We ran r²SCAN on the (201) tetragonal Pd5Cu2In2 surface (P4_2/mnm, no. 136) and found that its workfunction is 4.6 eV.